Simulation summary

* threefold-coordinated Si atom bonded to two O and one Si near the interface of SiO2 on Si0.75Ge0.25(110) strained to the in-plane lattice constant of Si, 1.4 Å into the amorphous SiO2 from interface 1, total charge 0, reaction: Si-H + NH3 → Si-NH2 + H2: r²SCAN+rVV10 (remark: one path at one site in one model; an end point may not be fully relaxed; not checked against measurements) E_rel of the initial state (ref. charge-neutral passivated site alone and free NH3) -0.02 eV, EFS relative to isolated neutral passivated site + NH3(g) -0.05 eV
* α-cristobalite SiO2(101) surface with 4.9 single silanol groups per nm², band of the O-H stretch of weakly hydrogen-bonded OH bonded to Si (2 modes per cell) at the reacting site before the step O-HfCl3* + N2H4 → O-HfCl2(NHNH2)* + HCl (earlier: HfCl4 binds at O-H and loses Cl as HCl), cell area 1.6 nm²: r²SCAN+rVV10 (remark: such values missed their lab check in r2SCAN+rVV10; rough for a hydrogen-bonded group) Morse-corrected vibrational frequency 3589 cm^-1
* single tin atom on the (211) face of tungsten: r²SCAN+rVV10 (remark: this method missed its lab check on barriers; the program warned about an electronic state; the slab's magnetism may be an artefact) Ed (hopping, easiest direction) 0.384 eV, hopping diffusion barrier along the second easiest direction 1.590 eV
* dissociation of adsorbed (CH3)3CNH2 into adsorbed CH3C(CH2)(CH3)NH2 and H on C6H6-precovered Mo(110) (1.7 C6H6 per nm²), surface cell area 1.75 nm²: r²SCAN+rVV10//rev-vdW-DF2 (remark: the same calculation in rev-vdW-DF2 missed its lab check on clean surfaces' barriers; the clean surface's cell may differ in width) transition-state destabilization relative to the clean surface, both energies referenced to the gas (positive = less stable) 0.18 eV
* zinc blende CdTe, K in an interstitial position: r²SCAN+rVV10 with HSE06 band edges + a hydrogenic model with r²SCAN's band mass (remark: a lower state may be missing; spin-orbit coupling matters here, and is left out) (+1/0) CTL above the VBM 1.56 eV, (+1/0) CTL below the CBM 0.01 eV
* Ru(0001) with 0.25 ML of O in hcp hollows, (2×2), band of the rock of CH3 bonded to Pt (6 modes per cell) at the reacting site after the step Pt(MeCp)Me3 → C9H15Pt* + H* (Pt(MeCp)Me3 dissociates at a C-H bond of the ring's methyl), cell area 1.0 nm²: DFT-PBEsol (remark: such values missed their lab check in r2SCAN+rVV10; the product may have lower forms) harmonic freq. (intensity-weighted avg.) 841 cm^-1
* bare Au(111) substrate, ordered monolayer of the alkyne C6H10 (R-C≡CH → RCC* + ½ H2, R = butyl), molecular coverage 5.49 nm⁻², 2 per periodic cell: optB88-vdW on rev-vdW-DF2 geometries (remark: not checked against measurements; without the herringbone reconstruction) SAM formation energy per molecule vs the unfunctionalized surface and gas-phase precursor (negative if exothermic) -0.09 eV
* Al3Ni2 (P-3m1), unsupported nanowire of diameter 0.85 nm with its axis along [2-1-10], made, 17 atoms per unit cell, composition Al10Ni7, T = 300 K, transport along the wire axis, projected onto atomic spheres: DFT (r2SCAN) proportion of the total ballistic conductance G_bal on atoms with reduced coordination 83.0 %
* a 5-atom Zn cluster on Ir(111), lowest flat-lying form: r²SCAN+rVV10 shortest Zn-Zn internuclear distance in the cluster 2.63 Å, nearest-neighbor distance to a surface Ir atom 2.54 Å, total Bader charge of the cluster 1.55 e, Hirshfeld net spin population N↑ − N↓ of the cluster 0.0 Bohr magnetons, adhesion energy of the cluster to the support, without cluster relaxation energy (positive = attractive) 10.24 eV
* N2TaTi (I41/amd), Be on the Ta site, alloy with an ordered atomic arrangement: DFT (r2SCAN) net Bader charge of beryllium 1.74 e, local magnetic moment on Be 0 Bohr magnetons, Ω_rel -3.1 Å3, nearest Be–N separation 1.71 Å
* beta-Ga2O3 (C2/m), Ca on Ga's site next to Ti on Ga's site, charge +1, spin 1/2, on the Ga site with 6 O at a mean 2.00 Å and the Ga site with 6 O at a mean 2.00 Å, about C1 symmetry, nucleus: Ga with 4 O at 1.80 to 1.91 Å, 1.91 Å from the atom with the most spin: PBEsol on HSE06 geometries ⁶⁹Ga nuclear quadrupole coupling eQV_zz/h 28.3 MHz, spin-up minus spin-down electron count in the atom's Voronoi cell -0.003 electrons
* rock salt MgO, B on the Mg site neighboring a vacant O site, charge +2, Cs symmetry, local vibrational mode: the 2nd highest of 4: DFT (r2SCAN) (remark: its lab check passed, but had no case like this) harmonic vibrational frequency 1137 cm^-1, mode wavenumber in the harmonic approximation (defect B as B-10 rather than B-11) 1179 cm^-1
* substitutional Ru_Ni at the coincidence boundary between NiAl (110) and N-terminated wz-AlN (000-1), solute coverage 1 atom per 0.93 nm², 8:11 coincidence cell, 12.4° rotation, AlN strained 3.7% and -2.7%: DFT-PBEsol (remark: the same calculation in r2SCAN missed its lab check; an idealized interface, with no sites tried inside the AlN; the conductor would break within itself first) Rice-Wang strengthening energy per solute atom (positive = strengthening, negative = embrittling), solute remaining on the NiAl surface 0.24 eV
* gaseous Sc(NH2)(NEtMe)2, name: amidobis(ethylmethylamido)scandium: G0W0@ωB97X-D3(BJ)//ωB97X-D3(BJ) (remark: not checked against measurements) vertical ionization energy from occupied level 13 (counted from the HOMO, degenerate levels as one) 14.3 eV, vertical ionization energy from occupied level 14 (counted from the HOMO, degenerate levels as one) 14.7 eV, vertical ionization energy from occupied level 15 (counted from the HOMO, degenerate levels as one) 15.1 eV, vertical ionization energy from occupied level 16 (counted from the HOMO, degenerate levels as one) 15.4 eV, vertical ionization energy from occupied level 17 (counted from the HOMO, degenerate levels as one) 15.8 eV, vertical ionization energy from occupied level 18 (counted from the HOMO, degenerate levels as one) 19.0 eV
* loss of a C atom from CNH2* to the Si-terminated Mo5Si3(110) surface, leaving NH2* + C*: rev-vdW-DF2 C-N separation at the saddle point for the dissociating bond 2.29 Å, ν‡ (magnitude of the imaginary frequency, fixed slab) 276 cm^-1, net adsorbate charge at the transition state from Bader analysis -1.39 e, zero-point energy correction to the forward activation energy -0.09 eV
* arsenic vacancy with 2 added fluorine atoms near the interface of Al2O3 on Ga-terminated GaAs(001), 1.7 Å from interface 1 into the GaAs, whose upper (001) face is cation-terminated and abuts Al2O3: HISS (remark: one site in one model; a metastable level in HSE06; the same calculation in HSE06 missed its lab check) Et − Ev (+1/0), GaAs 1.15 eV, Et − Ev (0/-1), GaAs 1.09 eV